Formula; System; Method; Remark; Result
Si(100)-(2×1), with one H on each dimer atom; reaction Ru(dmbd)(CO)3 → Ru(dmbd)(CO)2* + CO (Ru(dmbd)(CO)3 = tricarbonyl(2,3-dimethylbutadiene)ruthenium), 1.18 nm² cell; r2SCAN+rVV10; this method missed its lab check on barriers; "activation barrier (from the adsorbed state) 1.69 eV; transition-state energy (relative to the separated reactants) 1.14 eV"
dried amorphous SiO2, with strained, exposed Si and 1.4 free OH per nm²; reaction Ge2H6 → GeH3* + GeH3* (opening one of the surface's Si-O bonds), 1.45 nm² cell; ωB97M-V//r2SCAN+rVV10; "r2SCAN+rVV10 missed its lab check on barriers; one patch of a glass that a learned potential made; the slab has a lower form"; "activation barrier (from the adsorbed state) 1.40 eV; transition-state energy (relative to the separated reactants) 0.81 eV"
(100) surface of Si0.5Ge0.5 in the 2×1 reconstruction with one H at each end of every dimer; "etch step (*Si)SiF3 + HF(g) → *SiH + SiF4(g) (HF breaking the last Si-Si back bond; once the site has reacted with 2 HF), Si–F = 1.58/1.59/1.59 Å and Si–Si = 2.33 Å at the reacting Si before scission of its 2.33 Å bond, 1.22 nm² supercell"; r2SCAN+rVV10; "this method missed its lab check on barriers; one random arrangement of the alloy"; "activation barrier (from the adsorbed state) 1.42 eV; transition-state energy (relative to the separated reactants) 1.14 eV"
clean W(110) surface; "reaction SiMe2(nOct)(NMe2) → C12H28NSi* + H* (by C-H scission; SiMe2(nOct)(NMe2) = (dimethylamino)dimethyl(octyl)silane), cell footprint 1.48 nm²"; r2SCAN+rVV10; "this method missed its lab check on barriers; crowded by its periodic images"; "activation barrier (from the adsorbed state) 0.31 eV; transition-state energy (relative to the separated reactants) -1.95 eV"
amorphous Si3N4 with 4.3 NH2 and 4.3 NH per nm²; reaction AsH3 → AsH2* + H* (with the H going to the surface's N, opening one of the surface's Si-N bonds), 1.16 nm² cell; rev-vdW-DF2//r2SCAN+rVV10; "r2SCAN+rVV10 missed its lab check on barriers; its edge-sharing tetrahedra may be unusually reactive; one patch of a glass that a learned potential made; the slab has a lower form"; "activation barrier (from the adsorbed state) 1.03 eV; transition-state energy (relative to the separated reactants) 0.70 eV"
clean amorphous HfO2 surface; "etch step *HfBr2 + HBr(g) → *HfBr2-Br + H (on 1 O) (HBr splitting its H-Br bond; once the site has reacted with 2 HBr), simulation cell with a 1.19 nm² cross-section parallel to the surface"; r2SCAN+rVV10; "not checked against measurements; a barrierless path may exist; a higher saddle may lie on the way; one patch of a glass that a learned potential made"; "activation barrier (from an intermediate) 1.52 eV; transition-state energy (relative to the separated reactants) -0.34 eV"
H-terminated Ge(001)-(2×1) except at the reaction site; reaction Cl* + H* → HCl(g) (recombinative desorption) at neighbouring atoms of two dimers in one row (Ge-Cl and Ge-H), cell cross-section 2.56 nm² parallel to the surface; rev-vdW-DF2//r2SCAN+rVV10; "r2SCAN+rVV10 missed its lab check on barriers; no saddle was found"; activation barrier 1.92 eV
beta-ZrF4 (100); ligand transfer F* + AlCl(CH3)2 → CH3* + AlFCl(CH3), which hands CH3 to a top Zr atom (originally bonded to 6 F), simulation cell with a 1.54 nm² cross-section parallel to the surface; r2SCAN+rVV10; "this method missed its lab check on barriers; a higher saddle may lie on the way; the barrier may be largely the molecule's release from another site"; "activation barrier (from the adsorbed state) 0.90 eV; transition-state energy (relative to the separated reactants) -0.92 eV; reverse barrier (from the adsorbed products) 0.62 eV; overall barrier (largest rise from any state to a later one, desorption included) 2.22 eV"
amorphous Al2O3 with 7.2 OH per nm²; reaction O-H* + HfCl4 → O-HfCl3* + HCl (first ligand exchange), 1.11 nm² cell; ωB97M-V//r2SCAN+rVV10; "r2SCAN+rVV10 missed its lab check on barriers; one patch of a glass that a learned potential made; other bonds change too; the saddle may be that of another motion"; "activation barrier (from the adsorbed state) 0.87 eV; transition-state energy (relative to the separated reactants) -1.92 eV; reverse barrier (from an intermediate) 0.13 eV; overall barrier (largest rise from any state to a later one, desorption included) 1.13 eV"
amorphous AlOF; ligand transfer F* + Hacac → acac* + HF, which hands acac to a top Al atom (originally bonded to 4 F and 2 O), 1.39 nm² cell; ωB97M-V//r2SCAN+rVV10; "r2SCAN+rVV10 missed its lab check on barriers; a higher saddle may lie on the way; a lower path may exist; one site of one small amorphous model; the barrier may be largely the molecule's release from another site; the starting site has a lower form"; "activation barrier (from the adsorbed state) 2.06 eV; transition-state energy (relative to the separated reactants) 0.62 eV"
clean TiN (100) facet; "reaction SiMe3(NHSiMe3) → hmds* + H* (by N-H scission, with the H going to the surface's N; SiMe3(NHSiMe3) = hexamethyldisilazane), cell footprint 1.16 nm²"; RPBE//r2SCAN+rVV10; r2SCAN+rVV10 missed its lab check on barriers; "activation barrier (from the adsorbed state) 1.45 eV; transition-state energy (relative to the separated reactants) 2.25 eV"